Relaxed structures from a DFT study of a neutral Te atom on Si's site in clean Si(111)-2×2 with adatoms

They can include metastable forms and reference structures, such as a clean host or a free molecule. Learned potentials proposed many of the starting structures, and made any amorphous part.

A slab (H12Si122Te), relaxed in r2SCAN+rVV10 with the first 36 atoms held:
135
Lattice="13.3149 0 0 6.6575 11.5311 0 0 0 30" pbc="T T F"
H 4.438 0 6
H 11.096 0 6
H 1.11 1.922 6
H 7.767 1.922 6
H 4.438 3.844 6
H 11.096 3.844 6
H 7.767 5.766 6
H 14.425 5.766 6
H 4.438 7.687 6
H 11.096 7.687 6
H 7.767 9.609 6
H 14.425 9.609 6
Si 4.438 0 7.49
Si 11.096 0 7.49
Si 1.11 1.922 7.49
Si 7.767 1.922 7.49
Si 4.438 3.844 7.49
Si 11.096 3.844 7.49
Si 7.767 5.766 7.49
Si 14.425 5.766 7.49
Si 4.438 7.687 7.49
Si 11.096 7.687 7.49
Si 7.767 9.609 7.49
Si 14.425 9.609 7.49
Si 0 0 8.275
Si 6.657 0 8.275
Si 3.329 1.922 8.275
Si 9.986 1.922 8.275
Si 6.658 3.844 8.275
Si 13.315 3.844 8.275
Si 3.329 5.766 8.275
Si 9.986 5.766 8.275
Si 6.657 7.687 8.275
Si 13.315 7.687 8.275
Si 9.986 9.609 8.275
Si 16.644 9.609 8.275
Si 0.004 0.009 10.624
Si 3.315 1.921 10.621
Si 9.99 1.919 10.633
Si 13.31 3.838 10.618
Si 6.662 3.852 10.621
Si 9.983 5.768 10.622
Si 16.639 5.768 10.634
Si 6.661 7.686 10.622
Si 13.32 7.695 10.625
Si 9.99 9.616 10.632
Si 16.64 9.601 10.618
Si 13.321 11.52 10.621
Si 2.217 0.002 11.433
Si 5.546 1.919 11.355
Si 12.208 1.922 11.434
Si 8.879 3.845 11.418
Si 15.521 3.844 11.411
Si 5.547 5.768 11.417
Si 12.208 5.767 11.376
Si 8.88 7.693 11.41
Si 15.532 7.69 11.435
Si 12.207 9.609 11.433
Si 18.863 9.613 11.375
Si 15.541 11.52 11.41
Si 5.539 1.906 13.684
Si 12.214 5.768 13.712
Si 18.861 9.618 13.71
Si 2.214 0.007 13.798
Si 12.216 1.922 13.801
Si 8.891 3.847 13.778
Si 15.501 3.839 13.768
Si 5.544 5.779 13.777
Si 8.885 7.701 13.765
Si 15.528 7.697 13.801
Si 12.214 9.608 13.798
Si 15.547 11.5 13.766
Si 4.451 0.023 14.547
Si 7.746 1.9 14.461
Si 4.43 3.815 14.463
Si 11.119 3.873 14.547
Si 7.774 5.778 14.542
Si 11.111 7.658 14.543
Si 17.767 7.722 14.544
Si 7.734 9.608 14.542
Si 1.113 1.922 14.627
Si 14.401 5.77 14.561
Si 14.423 9.613 14.625
Si 17.77 11.513 14.559
Si 7.793 1.759 16.783
Si 4.283 3.787 16.785
Si 4.483 0.079 16.904
Si 11.147 3.926 16.901
Si 14.357 5.776 16.922
Si 7.864 5.936 16.887
Si 11.138 7.633 16.899
Si 17.798 7.775 16.897
Si 7.697 9.619 16.897
Si 17.795 11.478 16.919
Si 14.424 1.929 17.007
Si 14.431 9.614 17.004
Si 9.991 9.62 17.331
Si 10.031 1.949 17.426
Si 16.644 5.821 17.424
Si 0.01 0.006 17.82
Te 6.656 3.842 17.829
Si 13.324 3.847 17.832
Si 10.008 5.773 17.847
Si 6.651 7.712 17.846
Si 13.315 7.701 17.819
Si 16.643 9.619 17.827
Si 3.318 1.912 17.858
Si 13.31 11.517 17.856
Si 9.979 9.607 19.609
Si 9.907 1.935 19.698
Si 3.372 5.711 19.698
Si 13.233 3.945 20.222
Si 13.249 7.555 20.213
Si 16.77 9.593 20.216
Si 19.885 11.409 20.212
Si 6.609 0.109 20.27
Si 3.444 1.937 20.27
Si 10.095 5.758 20.26
Si 6.59 7.781 20.259
Si 12.08 1.909 20.746
Si 8.933 7.791 20.742
Si 12.086 9.598 20.732
Si 8.921 11.426 20.734
Si 8.947 0.077 20.799
Si 15.562 3.945 20.794
Si 15.583 7.578 20.75
Si 6.592 3.738 20.877
Si 8.941 3.753 20.942
Si 5.432 5.78 20.943
Si 12.201 5.757 21.314
Si 18.852 9.603 21.317
Si 5.481 1.811 21.435
Si 9.984 9.611 22.037
Si 10.066 1.872 22.172
Si 16.556 5.81 22.171

A slab (H12Si122Te), relaxed in r2SCAN+rVV10 with the first 36 atoms held:
135
Lattice="13.3149 0 0 6.6575 11.5311 0 0 0 30" pbc="T T F"
H 4.438 0 6
H 11.096 0 6
H 1.11 1.922 6
H 7.767 1.922 6
H 4.438 3.844 6
H 11.096 3.844 6
H 7.767 5.766 6
H 14.425 5.766 6
H 4.438 7.687 6
H 11.096 7.687 6
H 7.767 9.609 6
H 14.425 9.609 6
Si 4.438 0 7.49
Si 11.096 0 7.49
Si 1.11 1.922 7.49
Si 7.767 1.922 7.49
Si 4.438 3.844 7.49
Si 11.096 3.844 7.49
Si 7.767 5.766 7.49
Si 14.425 5.766 7.49
Si 4.438 7.687 7.49
Si 11.096 7.687 7.49
Si 7.767 9.609 7.49
Si 14.425 9.609 7.49
Si 0 0 8.275
Si 6.657 0 8.275
Si 3.329 1.922 8.275
Si 9.986 1.922 8.275
Si 6.658 3.844 8.275
Si 13.315 3.844 8.275
Si 3.329 5.766 8.275
Si 9.986 5.766 8.275
Si 6.657 7.687 8.275
Si 13.315 7.687 8.275
Si 9.986 9.609 8.275
Si 16.644 9.609 8.275
Si 0.004 0.009 10.623
Si 3.315 1.921 10.62
Si 9.99 1.92 10.634
Si 13.313 3.837 10.62
Si 6.661 3.851 10.622
Si 9.981 5.768 10.621
Si 16.639 5.768 10.634
Si 6.661 7.684 10.621
Si 13.32 7.696 10.623
Si 9.99 9.616 10.631
Si 16.638 9.604 10.621
Si 13.321 11.52 10.62
Si 2.217 0.001 11.431
Si 5.545 1.918 11.351
Si 12.208 1.921 11.435
Si 8.879 3.844 11.419
Si 15.526 3.844 11.419
Si 5.547 5.768 11.42
Si 12.207 5.768 11.368
Si 8.88 7.693 11.413
Si 15.532 7.69 11.435
Si 5.549 9.612 11.368
Si 12.207 9.608 11.431
Si 15.538 11.525 11.419
Si 5.537 1.904 13.678
Si 12.21 5.766 13.699
Si 18.861 9.613 13.699
Si 2.212 0.006 13.796
Si 12.214 1.919 13.8
Si 8.893 3.847 13.78
Si 15.507 3.84 13.779
Si 5.543 5.781 13.781
Si 8.886 7.703 13.77
Si 15.527 7.693 13.8
Si 12.213 9.606 13.796
Si 15.544 11.506 13.779
Si 4.45 0.02 14.543
Si 7.736 1.912 14.474
Si 4.445 3.811 14.474
Si 11.123 3.874 14.545
Si 7.774 5.777 14.541
Si 11.114 7.656 14.543
Si 17.766 7.726 14.545
Si 7.73 9.609 14.543
Si 1.111 1.919 14.624
Si 14.39 5.769 14.554
Si 14.422 9.609 14.624
Si 17.773 11.503 14.555
Si 7.789 1.748 16.8
Si 4.276 3.775 16.8
Si 4.476 0.066 16.899
Si 11.143 3.91 16.895
Si 14.339 5.762 16.908
Si 7.876 5.954 16.887
Si 11.144 7.624 16.9
Si 17.787 7.761 16.895
Si 7.688 9.62 16.901
Si 17.792 11.456 16.909
Si 14.412 1.921 17.002
Si 14.43 9.598 17.002
Si 9.985 9.607 17.333
Si 10.03 1.924 17.399
Si 16.623 5.805 17.398
Si 13.315 0.003 17.828
Si 13.318 3.836 17.84
Te 6.668 3.863 17.848
Si 10.015 5.765 17.846
Si 6.642 7.712 17.846
Si 13.317 7.69 17.828
Si 16.636 9.608 17.841
Si 13.301 11.495 17.85
Si 3.304 1.892 17.85
Si 9.975 9.593 19.607
Si 9.931 1.907 19.671
Si 3.342 5.712 19.67
Si 13.236 3.928 20.235
Si 13.258 7.541 20.223
Si 16.757 9.584 20.235
Si 19.871 11.409 20.224
Si 6.63 0.081 20.262
Si 3.413 1.94 20.263
Si 10.095 5.736 20.256
Si 6.577 7.766 20.256
Si 6.58 3.712 20.739
Si 8.924 7.77 20.741
Si 12.092 9.58 20.733
Si 8.907 11.419 20.733
Si 8.964 0.09 20.811
Si 12.048 1.909 20.764
Si 15.569 3.965 20.811
Si 15.601 7.546 20.764
Si 8.964 3.7 20.891
Si 5.379 5.769 20.891
Si 12.197 5.744 21.31
Si 18.849 9.591 21.313
Si 5.485 1.812 21.355
Si 9.982 9.602 22.013
Si 10.038 1.872 22.231
Si 16.573 5.786 22.231

A slab (H12Si122Te), relaxed in r2SCAN+rVV10 with the first 36 atoms held:
135
Lattice="13.3149 0 0 6.6575 11.5311 0 0 0 30" pbc="T T F"
H 4.438 0 6
H 11.096 0 6
H 1.11 1.922 6
H 7.767 1.922 6
H 4.438 3.844 6
H 11.096 3.844 6
H 7.767 5.766 6
H 14.425 5.766 6
H 4.438 7.687 6
H 11.096 7.687 6
H 7.767 9.609 6
H 14.425 9.609 6
Si 4.438 0 7.49
Si 11.096 0 7.49
Si 1.11 1.922 7.49
Si 7.767 1.922 7.49
Si 4.438 3.844 7.49
Si 11.096 3.844 7.49
Si 7.767 5.766 7.49
Si 14.425 5.766 7.49
Si 4.438 7.687 7.49
Si 11.096 7.687 7.49
Si 7.767 9.609 7.49
Si 14.425 9.609 7.49
Si 0 0 8.275
Si 6.657 0 8.275
Si 3.329 1.922 8.275
Si 9.986 1.922 8.275
Si 6.658 3.844 8.275
Si 13.315 3.844 8.275
Si 3.329 5.766 8.275
Si 9.986 5.766 8.275
Si 6.657 7.687 8.275
Si 13.315 7.687 8.275
Si 9.986 9.609 8.275
Si 16.644 9.609 8.275
Si 0.009 0.005 10.623
Si 3.313 1.921 10.622
Si 10.01 1.882 10.628
Si 13.329 3.835 10.622
Si 6.613 3.852 10.614
Si 10.001 5.807 10.615
Si 16.637 5.77 10.635
Si 6.659 7.686 10.621
Si 13.324 7.7 10.622
Si 9.987 9.617 10.635
Si 16.636 9.604 10.623
Si 13.316 11.515 10.622
Si 8.873 3.846 11.179
Si 2.218 0.003 11.435
Si 5.539 1.907 11.362
Si 12.222 1.921 11.431
Si 2.225 3.844 11.435
Si 5.54 5.78 11.428
Si 12.223 5.766 11.365
Si 8.87 7.701 11.429
Si 15.533 7.691 11.436
Si 12.204 9.604 11.435
Si 18.861 9.614 11.369
Si 15.527 11.517 11.431
Si 5.488 1.914 13.688
Si 12.247 5.812 13.692
Si 5.555 9.602 13.701
Si 2.22 0.003 13.798
Si 12.255 1.879 13.79
Te 8.883 3.84 13.819
Si 15.52 3.84 13.798
Si 5.498 5.777 13.785
Si 8.895 7.736 13.786
Si 15.537 7.693 13.801
Si 12.219 9.618 13.797
Si 15.547 11.471 13.79
Si 17.777 11.492 14.55
Si 4.444 0.012 14.554
Si 7.577 1.667 14.643
Si 1.132 1.917 14.63
Si 4.441 3.818 14.55
Si 14.416 5.772 14.558
Si 11.12 7.673 14.552
Si 17.761 7.731 14.553
Si 7.731 9.628 14.552
Si 14.42 9.59 14.631
Si 11.433 3.879 14.652
Si 7.628 6.005 14.709
Si 4.477 0.07 16.908
Si 4.47 3.777 16.903
Si 14.348 5.77 16.911
Si 11.141 7.627 16.905
Si 17.791 7.758 16.905
Si 7.689 9.613 16.903
Si 17.798 11.46 16.902
Si 1.112 1.923 17.004
Si 7.681 1.908 16.958
Si 11.158 3.912 16.961
Si 7.76 5.781 17.048
Si 14.426 9.61 17.006
Si 9.99 1.921 17.317
Si 16.643 5.769 17.337
Si 9.986 9.612 17.33
Si 0.006 0.007 17.819
Si 3.323 1.921 17.824
Si 6.649 3.853 17.821
Si 9.986 5.778 17.82
Si 6.651 7.703 17.836
Si 13.323 7.695 17.827
Si 16.639 9.611 17.82
Si 13.308 11.508 17.848
Si 13.344 3.84 17.851
Si 9.981 1.939 19.599
Si 3.336 5.763 19.615
Si 9.988 9.611 19.608
Si 6.582 0.117 20.244
Si 3.473 1.926 20.223
Si 6.59 3.726 20.226
Si 13.261 3.971 20.248
Si 10.128 5.767 20.225
Si 13.246 7.567 20.225
Si 6.585 7.815 20.231
Si 16.786 9.614 20.218
Si 19.901 11.412 20.218
Si 8.936 0.104 20.721
Si 12.092 1.926 20.72
Si 8.936 3.745 20.738
Si 5.437 5.77 20.746
Si 15.595 7.591 20.727
Si 8.934 7.789 20.736
Si 12.091 9.606 20.745
Si 8.934 11.435 20.728
Si 2.285 3.944 20.755
Si 5.549 1.928 21.334
Si 12.205 5.771 21.335
Si 18.862 9.617 21.33
Si 9.995 1.914 22.029
Si 3.334 5.776 22.046
Si 9.982 9.61 22.034

A slab (H12Si122Te), relaxed in r2SCAN+rVV10 with the first 36 atoms held:
135
Lattice="13.3149 0 0 6.6575 11.5311 0 0 0 30" pbc="T T F"
H 4.438 0 6
H 11.096 0 6
H 1.11 1.922 6
H 7.767 1.922 6
H 4.438 3.844 6
H 11.096 3.844 6
H 7.767 5.766 6
H 14.425 5.766 6
H 4.438 7.687 6
H 11.096 7.687 6
H 7.767 9.609 6
H 14.425 9.609 6
Si 4.438 0 7.49
Si 11.096 0 7.49
Si 1.11 1.922 7.49
Si 7.767 1.922 7.49
Si 4.438 3.844 7.49
Si 11.096 3.844 7.49
Si 7.767 5.766 7.49
Si 14.425 5.766 7.49
Si 4.438 7.687 7.49
Si 11.096 7.687 7.49
Si 7.767 9.609 7.49
Si 14.425 9.609 7.49
Si 0 0 8.275
Si 6.657 0 8.275
Si 3.329 1.922 8.275
Si 9.986 1.922 8.275
Si 6.658 3.844 8.275
Si 13.315 3.844 8.275
Si 3.329 5.766 8.275
Si 9.986 5.766 8.275
Si 6.657 7.687 8.275
Si 13.315 7.687 8.275
Si 9.986 9.609 8.275
Si 16.644 9.609 8.275
Si 0.008 0.005 10.623
Si 3.311 1.921 10.621
Si 10.011 1.879 10.628
Si 13.328 3.836 10.622
Si 6.613 3.853 10.616
Si 10.001 5.809 10.616
Si 16.638 5.769 10.636
Si 6.657 7.688 10.621
Si 13.324 7.703 10.622
Si 9.986 9.616 10.636
Si 16.635 9.605 10.623
Si 13.315 11.516 10.622
Si 8.877 3.843 11.189
Si 2.217 0.002 11.437
Si 5.537 1.908 11.363
Si 12.222 1.924 11.435
Si 2.223 3.844 11.437
Si 5.541 5.782 11.433
Si 12.223 5.769 11.363
Si 8.866 7.702 11.433
Si 15.533 7.691 11.437
Si 12.203 9.606 11.437
Si 18.86 9.614 11.37
Si 15.524 11.517 11.435
Si 5.481 1.913 13.688
Si 12.247 5.82 13.689
Si 5.547 9.61 13.7
Si 2.214 0.006 13.8
Si 12.25 1.884 13.794
Te 8.879 3.84 13.825
Si 15.523 3.841 13.8
Si 5.499 5.78 13.793
Si 8.888 7.737 13.793
Si 15.532 7.695 13.801
Si 12.214 9.618 13.8
Si 15.545 11.474 13.794
Si 4.437 0.014 14.561
Si 1.13 1.92 14.637
Si 4.441 3.82 14.56
Si 14.413 5.774 14.561
Si 11.116 7.674 14.56
Si 17.756 7.738 14.559
Si 7.722 9.633 14.559
Si 14.416 9.591 14.637
Si 17.774 11.495 14.564
Si 7.569 1.673 14.65
Si 11.411 3.89 14.651
Si 7.63 6.003 14.731
Si 4.48 0.074 16.915
Si 4.47 3.779 16.914
Si 14.34 5.767 16.916
Si 11.136 7.629 16.914
Si 17.785 7.766 16.914
Si 7.684 9.621 16.913
Si 17.791 11.468 16.911
Si 7.686 1.912 16.966
Si 14.421 1.924 17.012
Si 11.145 3.909 16.966
Si 14.425 9.614 17.012
Si 7.76 5.778 17.068
Si 9.987 1.921 17.343
Si 16.639 5.773 17.333
Si 9.983 9.618 17.335
Si 13.314 0.012 17.835
Si 3.318 1.923 17.827
Si 6.644 3.852 17.841
Si 9.986 5.781 17.841
Si 6.647 7.706 17.842
Si 13.319 7.698 17.827
Si 16.634 9.617 17.835
Si 13.336 3.839 17.859
Si 13.309 11.511 17.859
Si 9.98 1.933 19.62
Si 16.642 5.772 19.606
Si 9.985 9.614 19.608
Si 3.473 1.927 20.228
Si 6.608 3.723 20.243
Si 10.115 5.749 20.243
Si 13.238 7.566 20.229
Si 6.58 7.823 20.243
Si 16.771 9.641 20.235
Si 19.883 11.436 20.235
Si 6.606 0.122 20.255
Si 13.236 3.95 20.256
Si 15.585 3.944 20.74
Si 5.44 5.765 20.733
Si 15.591 7.606 20.728
Si 8.933 7.783 20.735
Si 12.094 9.616 20.743
Si 8.921 11.441 20.73
Si 8.953 0.142 20.771
Si 12.045 1.927 20.772
Si 8.952 3.714 20.776
Si 5.549 1.927 21.332
Si 12.201 5.768 21.331
Si 18.854 9.626 21.329
Si 16.645 5.774 22.007
Si 9.98 9.614 22.009
Si 9.984 1.926 22.193

A slab (H12Si122Te), relaxed in r2SCAN+rVV10 with the first 36 atoms held:
135
Lattice="13.3149 0 0 6.6575 11.5311 0 0 0 30" pbc="T T F"
H 4.438 0 6
H 11.096 0 6
H 1.11 1.922 6
H 7.767 1.922 6
H 4.438 3.844 6
H 11.096 3.844 6
H 7.767 5.766 6
H 14.425 5.766 6
H 4.438 7.687 6
H 11.096 7.687 6
H 7.767 9.609 6
H 14.425 9.609 6
Si 4.438 0 7.49
Si 11.096 0 7.49
Si 1.11 1.922 7.49
Si 7.767 1.922 7.49
Si 4.438 3.844 7.49
Si 11.096 3.844 7.49
Si 7.767 5.766 7.49
Si 14.425 5.766 7.49
Si 4.438 7.687 7.49
Si 11.096 7.687 7.49
Si 7.767 9.609 7.49
Si 14.425 9.609 7.49
Si 0 0 8.275
Si 6.657 0 8.275
Si 3.329 1.922 8.275
Si 9.986 1.922 8.275
Si 6.658 3.844 8.275
Si 13.315 3.844 8.275
Si 3.329 5.766 8.275
Si 9.986 5.766 8.275
Si 6.657 7.687 8.275
Si 13.315 7.687 8.275
Si 9.986 9.609 8.275
Si 16.644 9.609 8.275
Si 13.315 0.007 10.623
Si 3.273 1.923 10.615
Si 9.993 1.922 10.635
Si 13.314 3.838 10.623
Si 6.684 3.892 10.615
Si 9.981 5.769 10.623
Si 16.64 5.773 10.634
Si 6.663 7.685 10.623
Si 13.319 7.693 10.623
Si 9.982 9.604 10.635
Si 16.637 9.609 10.623
Si 13.341 11.486 10.615
Si 5.546 1.926 11.112
Si 8.888 0.001 11.434
Si 12.213 1.922 11.434
Si 8.89 3.845 11.434
Si 15.527 3.856 11.433
Si 5.541 5.778 11.433
Si 12.205 5.767 11.365
Si 8.873 7.681 11.434
Si 15.53 7.695 11.433
Si 12.199 9.6 11.435
Si 18.861 9.61 11.365
Si 8.869 11.521 11.435
Te 5.551 1.915 13.71
Si 12.209 5.767 13.692
Si 18.859 9.607 13.692
Si 12.208 1.924 13.796
Si 8.918 3.893 13.795
Si 15.474 3.854 13.793
Si 5.569 5.823 13.793
Si 8.873 7.686 13.796
Si 15.531 7.692 13.796
Si 12.226 9.553 13.795
Si 8.812 11.519 13.796
Si 15.572 11.485 13.795
Si 11.141 3.88 14.549
Si 14.374 5.785 14.549
Si 11.105 7.634 14.548
Si 17.761 7.741 14.549
Si 7.712 9.589 14.549
Si 17.794 11.497 14.548
Si 14.413 1.924 14.628
Si 7.771 5.776 14.628
Si 14.428 9.602 14.628
Si 8.028 1.925 14.672
Si 4.319 4.051 14.657
Si 10.961 11.303 14.674
Si 11.134 3.922 16.901
Si 14.338 5.767 16.902
Si 11.14 7.619 16.9
Si 17.795 7.763 16.902
Si 7.68 9.616 16.901
Si 17.791 11.459 16.9
Si 4.476 0.075 16.972
Si 7.684 1.926 16.971
Si 14.411 1.925 17.003
Si 4.475 3.78 16.967
Si 7.771 5.779 17.003
Si 14.427 9.604 17.002
Si 9.996 1.925 17.301
Si 16.634 5.782 17.319
Si 9.979 9.603 17.299
Si 13.312 0.008 17.823
Si 3.301 1.928 17.842
Si 13.312 3.843 17.823
Si 6.667 3.871 17.842
Si 9.981 5.772 17.823
Si 6.66 7.69 17.823
Si 13.317 7.693 17.823
Si 16.637 9.61 17.823
Si 13.326 11.513 17.843
Si 9.982 1.927 19.6
Si 16.639 5.774 19.609
Si 9.984 9.615 19.6
Si 6.588 0.119 20.239
Si 3.463 1.927 20.239
Si 6.586 3.73 20.238
Si 13.243 3.971 20.224
Si 10.125 5.769 20.223
Si 13.238 7.572 20.224
Si 6.584 7.813 20.224
Si 16.783 9.617 20.224
Si 19.901 11.413 20.223
Si 8.942 0.114 20.733
Si 12.088 1.926 20.725
Si 8.941 3.74 20.729
Si 15.589 3.956 20.737
Si 5.423 5.774 20.737
Si 15.585 7.6 20.734
Si 8.932 7.792 20.724
Si 12.073 9.609 20.733
Si 8.935 11.423 20.729
Si 5.546 1.925 21.331
Si 12.203 5.77 21.329
Si 18.861 9.614 21.329
Si 9.999 1.929 22.042
Si 16.635 5.782 22.038
Si 9.974 9.601 22.044

A slab (H12Si122Te), relaxed in r2SCAN+rVV10 with the first 36 atoms held:
135
Lattice="13.3149 0 0 6.6575 11.5311 0 0 0 30" pbc="T T F"
H 4.438 0 6
H 11.096 0 6
H 1.11 1.922 6
H 7.767 1.922 6
H 4.438 3.844 6
H 11.096 3.844 6
H 7.767 5.766 6
H 14.425 5.766 6
H 4.438 7.687 6
H 11.096 7.687 6
H 7.767 9.609 6
H 14.425 9.609 6
Si 4.438 0 7.49
Si 11.096 0 7.49
Si 1.11 1.922 7.49
Si 7.767 1.922 7.49
Si 4.438 3.844 7.49
Si 11.096 3.844 7.49
Si 7.767 5.766 7.49
Si 14.425 5.766 7.49
Si 4.438 7.687 7.49
Si 11.096 7.687 7.49
Si 7.767 9.609 7.49
Si 14.425 9.609 7.49
Si 0 0 8.275
Si 6.657 0 8.275
Si 3.329 1.922 8.275
Si 9.986 1.922 8.275
Si 6.658 3.844 8.275
Si 13.315 3.844 8.275
Si 3.329 5.766 8.275
Si 9.986 5.766 8.275
Si 6.657 7.687 8.275
Si 13.315 7.687 8.275
Si 9.986 9.609 8.275
Si 16.644 9.609 8.275
Si 13.316 0.006 10.624
Si 3.271 1.921 10.615
Si 9.995 1.922 10.636
Si 13.315 3.837 10.622
Si 6.687 3.893 10.615
Si 9.98 5.767 10.624
Si 16.639 5.774 10.634
Si 6.664 7.684 10.622
Si 13.319 7.696 10.623
Si 9.982 9.601 10.636
Si 16.635 9.61 10.623
Si 13.34 11.488 10.618
Si 5.542 1.931 11.123
Si 8.888 0.005 11.442
Si 12.213 1.921 11.439
Si 8.892 3.841 11.441
Si 15.528 3.857 11.433
Si 5.54 5.778 11.433
Si 12.208 5.767 11.363
Si 8.874 7.68 11.439
Si 15.53 7.695 11.436
Si 12.196 9.602 11.441
Si 18.86 9.607 11.363
Si 8.871 11.516 11.441
Te 5.563 1.896 13.704
Si 12.219 5.76 13.689
Si 5.547 9.594 13.689
Si 12.21 1.916 13.801
Si 15.482 3.844 13.794
Si 8.924 3.892 13.804
Si 5.573 5.811 13.794
Si 8.879 7.681 13.801
Si 15.531 7.693 13.798
Si 12.225 9.552 13.804
Si 8.812 11.514 13.804
Si 15.574 11.485 13.805
Si 14.415 1.919 14.638
Si 11.149 3.88 14.555
Si 4.346 4.004 14.642
Si 7.774 5.773 14.638
Si 14.384 5.782 14.554
Si 11.113 7.623 14.555
Si 17.759 7.731 14.555
Si 7.71 9.581 14.555
Si 14.429 9.602 14.639
Si 17.801 11.484 14.556
Si 8.041 1.927 14.705
Si 10.955 11.297 14.703
Si 11.133 3.923 16.904
Si 14.334 5.767 16.909
Si 11.139 7.618 16.904
Si 17.796 7.767 16.91
Si 7.679 9.617 16.905
Si 17.791 11.459 16.905
Si 4.479 0.077 16.993
Si 7.679 1.925 16.994
Si 14.409 1.923 17.011
Si 4.475 3.78 16.969
Si 7.774 5.779 17.011
Si 14.428 9.603 17.012
Si 9.994 1.926 17.295
Si 16.631 5.787 17.339
Si 9.979 9.604 17.296
Si 13.31 0.006 17.835
Si 13.311 3.842 17.829
Si 9.983 5.772 17.834
Si 6.66 7.689 17.829
Si 13.315 7.694 17.831
Si 16.637 9.612 17.832
Si 3.296 1.932 17.854
Si 6.665 3.878 17.855
Si 13.329 11.506 17.868
Si 9.978 1.925 19.602
Si 16.64 5.772 19.611
Si 9.987 9.618 19.602
Si 13.233 3.961 20.229
Si 10.114 5.768 20.231
Si 13.231 7.577 20.231
Si 6.594 7.818 20.229
Si 16.781 9.628 20.232
Si 19.903 11.422 20.232
Si 6.595 0.109 20.262
Si 3.461 1.917 20.252
Si 6.596 3.727 20.253
Si 8.95 0.129 20.748
Si 12.066 1.922 20.734
Si 8.952 3.728 20.741
Si 15.581 3.944 20.738
Si 5.437 5.774 20.738
Si 15.581 7.607 20.734
Si 8.944 7.805 20.733
Si 12.06 9.611 20.746
Si 8.937 11.41 20.739
Si 5.547 1.923 21.333
Si 12.199 5.768 21.323
Si 18.863 9.616 21.326
Si 16.635 5.78 22.008
Si 9.998 1.929 22.102
Si 9.973 9.602 22.093

A slab (H12Si122Te), relaxed in r2SCAN+rVV10 with the first 36 atoms held:
135
Lattice="13.3149 0 0 6.6575 11.5311 0 0 0 30" pbc="T T F"
H 4.438 0 6
H 11.096 0 6
H 1.11 1.922 6
H 7.767 1.922 6
H 4.438 3.844 6
H 11.096 3.844 6
H 7.767 5.766 6
H 14.425 5.766 6
H 4.438 7.687 6
H 11.096 7.687 6
H 7.767 9.609 6
H 14.425 9.609 6
Si 4.438 0 7.49
Si 11.096 0 7.49
Si 1.11 1.922 7.49
Si 7.767 1.922 7.49
Si 4.438 3.844 7.49
Si 11.096 3.844 7.49
Si 7.767 5.766 7.49
Si 14.425 5.766 7.49
Si 4.438 7.687 7.49
Si 11.096 7.687 7.49
Si 7.767 9.609 7.49
Si 14.425 9.609 7.49
Si 0 0 8.275
Si 6.657 0 8.275
Si 3.329 1.922 8.275
Si 9.986 1.922 8.275
Si 6.658 3.844 8.275
Si 13.315 3.844 8.275
Si 3.329 5.766 8.275
Si 9.986 5.766 8.275
Si 6.657 7.687 8.275
Si 13.315 7.687 8.275
Si 9.986 9.609 8.275
Si 16.644 9.609 8.275
Si 0.012 0.005 10.627
Si 3.295 1.919 10.622
Si 9.996 1.919 10.634
Si 13.32 3.831 10.619
Si 6.692 3.904 10.61
Si 9.983 5.772 10.622
Si 16.636 5.773 10.634
Si 6.663 7.689 10.622
Si 13.313 7.701 10.627
Si 9.981 9.601 10.638
Si 16.63 9.607 10.619
Si 13.329 11.501 10.621
Si 5.567 1.956 11.192
Si 8.882 0.003 11.433
Si 12.215 1.916 11.437
Si 8.897 3.844 11.43
Si 15.533 3.85 11.433
Si 5.538 5.784 11.43
Si 12.211 5.758 11.36
Si 8.872 7.68 11.444
Si 15.524 7.692 11.437
Si 18.853 9.611 11.36
Si 12.191 9.609 11.455
Si 8.884 11.518 11.455
Te 5.466 1.779 13.738
Si 12.201 5.694 13.683
Si 18.802 9.569 13.684
Si 12.215 1.889 13.799
Si 15.499 3.831 13.796
Si 8.896 3.881 13.792
Si 5.57 5.801 13.791
Si 8.876 7.687 13.807
Si 15.5 7.679 13.799
Si 12.213 9.503 13.818
Si 8.781 11.484 13.818
Si 15.54 11.495 13.796
Si 14.368 5.756 14.549
Si 11.123 7.561 14.541
Si 7.643 9.57 14.541
Si 17.773 11.478 14.549
Si 1.107 1.908 14.641
Si 7.894 1.933 14.616
Si 11.125 3.827 14.551
Si 4.384 3.958 14.615
Si 7.773 5.775 14.633
Si 17.725 7.703 14.552
Si 14.414 9.6 14.64
Si 10.696 10.839 14.977
Si 11.147 3.929 16.904
Si 14.342 5.772 16.903
Si 11.148 7.608 16.893
Si 17.8 7.775 16.904
Si 7.671 9.615 16.893
Si 17.8 11.462 16.902
Si 7.704 1.935 16.954
Si 14.421 1.923 17.013
Si 4.481 3.794 16.954
Si 7.776 5.783 17.005
Si 10.007 9.646 17.01
Si 14.426 9.607 17.013
Si 4.531 0.162 17.066
Si 10.018 1.934 17.33
Si 16.639 5.798 17.33
Si 0.002 0.004 17.827
Si 13.325 3.846 17.823
Si 6.674 3.874 17.835
Si 9.988 5.775 17.825
Si 6.663 7.694 17.825
Si 13.317 7.692 17.827
Si 16.639 9.619 17.822
Si 6.715 0.003 17.881
Si 3.302 1.973 17.881
Si 9.999 9.637 19.504
Si 9.985 1.929 19.602
Si 16.643 5.771 19.602
Si 6.587 3.727 20.238
Si 13.242 3.985 20.224
Si 10.125 5.795 20.219
Si 13.231 7.591 20.22
Si 6.611 7.822 20.219
Si 16.802 9.619 20.223
Si 6.611 11.413 20.221
Si 6.591 0.11 20.272
Si 3.456 1.922 20.271
Si 8.941 0.102 20.746
Si 12.11 1.926 20.721
Si 8.941 3.767 20.724
Si 15.588 3.952 20.746
Si 5.445 5.784 20.723
Si 15.582 7.61 20.72
Si 8.971 7.853 20.684
Si 12.025 9.613 20.701
Si 8.967 11.381 20.701
Si 5.552 1.93 21.34
Si 12.202 5.784 21.324
Si 5.564 9.616 21.324
Si 10.008 1.938 22
Si 16.645 5.795 22
Si 9.977 9.598 22.104
